Simulation summary

hexagonal Al<sub>3</sub>Ta<sub>2</sub>Hf<sub>2</sub> (space group P6/mmm, hexagonal) by r2SCAN, from the optical spectrum => ħω_p (Drude) 3.34 eV
cubic La<sub>3</sub>SCl<sub>3</sub> (space group I4<sub>1</sub>32, cubic) by r2SCAN, from the optical spectrum => ħω_p (Drude) 1.24 eV
C15b Ni<sub>4</sub>MgY, wavelength: 800, thickness: 10 by PBEsol, from the optical spectrum => ħω_p (Drude) 3.54 eV
rhombohedral Mg<sub>8</sub>Sc<sub>3</sub> (space group R-3m, rhombohedral) by r2SCAN+rVV10, from the optical spectrum => ħω_p (Drude) 3.01 eV
tetragonal Pt<sub>2</sub>Pd<sub>3</sub> (space group I4/mmm, tetragonal) by r2SCAN, from the optical spectrum => ħω_p (Drude) 6.93 eV
monoclinic NiZr<sub>2</sub>Ge<sub>2</sub> (space group C2/m, monoclinic) by r2SCAN, from the optical spectrum => ħω_p (Drude) 2.68 eV
rhombohedral GaPt<sub>3</sub>Sc<sub>4</sub> (space group R-3m, rhombohedral) by r2SCAN, from the optical spectrum => ħω_p (Drude) 4.56 eV
Ta6S (space group P-1) by r2SCAN, from the optical spectrum => ħω_p (Drude) 2.00 eV
triclinic Fe<sub>13</sub>Si<sub>2</sub> (space group P-1, triclinic) by r2SCAN, from the optical spectrum => ħω_p (Drude) 4.43 eV
rhombohedral Pd<sub>2</sub>Rh<sub>7</sub>Pr<sub>3</sub> (space group R-3m, rhombohedral) by r2SCAN, from the optical spectrum => ħω_p (Drude) 3.38 eV
rhombohedral Ti<sub>3</sub>N (space group R-3c, rhombohedral) by r2SCAN, from the optical spectrum => ħω_p (Drude) 2.78 eV
Bi4Sb3Te (space group Pm) by r2SCAN, from the optical spectrum => ħω_p (Drude) 5.63 eV
A15 Mo<sub>3</sub>Ge by r2SCAN, from the optical spectrum => ħω_p (Drude) 5.81 eV
monoclinic ordered Hf<sub>0.5</sub>Ti<sub>2.5</sub>C<sub>2</sub> (space group Cm, monoclinic) by r2SCAN, from the optical spectrum => ħω_p (Drude) 3.38 eV
orthorhombic GaTb (space group Cmcm, orthorhombic) by r2SCAN, from the optical spectrum => ħω_p (Drude) 3.12 eV
orthorhombic Au<sub>7</sub>RbCs<sub>2</sub> (space group Cmmm, orthorhombic) by r2SCAN, from the optical spectrum => ħω_p (Drude) 3.20 eV
Ta2Si (space group I4/mcm) by r2SCAN, from the optical spectrum => ħω_p (Drude) 3.65 eV
rhombohedral Ga<sub>3</sub>Pd<sub>32</sub>Te<sub>9</sub> (space group R3, rhombohedral) by r2SCAN, from the optical spectrum => ħω_p (Drude) 1.37 eV
La5IrSe4 (space group I4/mmm) by r2SCAN, from the optical spectrum => ħω_p (Drude) 3.13 eV
monoclinic Cu<sub>5</sub>Ni<sub>2</sub>La<sub>5</sub> (space group C2/m, monoclinic) by r2SCAN, from the optical spectrum => ħω_p (Drude) 2.97 eV
rhombohedral Sc<sub>4</sub>BSe<sub>3</sub> (space group R-3m, rhombohedral) by r2SCAN, from the optical spectrum => ħω_p (Drude) 2.79 eV
tetragonal NdCuAl3 (space group I4mm) by r2SCAN, from the optical spectrum => ħω_p (Drude) 4.60 eV
orthorhombic HgBa<sub>4</sub>O (space group Cmcm, orthorhombic) by r2SCAN, from the optical spectrum => ħω_p (Drude) 1.58 eV
Ag13Cd3 (space group Amm2) by r2SCAN+D4, from the optical spectrum => ħω_p (Drude) 8.35 eV
ZrFe3Ge2 (space group P63/mmc) by r2SCAN, from the optical spectrum => ħω_p (Drude) 3.36 eV
trigonal Bi<sub>2</sub>Mg<sub>2</sub>La (space group P-3m1, trigonal), wavelength: 633, thickness: 10 by PBEsol, from the optical spectrum => ħω_p (Drude) 3.23 eV
orthorhombic CuPdHf<sub>4</sub> (space group Cmmm, orthorhombic) by r2SCAN, from the optical spectrum => ħω_p (Drude) 3.58 eV
tetragonal Fe<sub>3</sub>Mn<sub>2</sub>Ge (space group I4<sub>1</sub>/amd, tetragonal) by r2SCAN, from the optical spectrum => ħω_p (Drude) 4.51 eV
H-phase AlTi<sub>2</sub>N by r2SCAN, from the optical spectrum => ħω_p (Drude) 3.93 eV
trigonal Nb<sub>2</sub>HfC<sub>3</sub> (space group P-3m1, trigonal) by r2SCAN, from the optical spectrum => ħω_p (Drude) 5.36 eV
orthorhombic Pd<sub>4</sub>Ca<sub>3</sub>Ge<sub>4</sub> (space group Immm, orthorhombic) by r2SCAN, from the optical spectrum => ħω_p (Drude) 4.29 eV
orthorhombic Zn<sub>3</sub>PtSr<sub>3</sub> (space group Imm2, orthorhombic) by r2SCAN, from the optical spectrum => ħω_p (Drude) 4.08 eV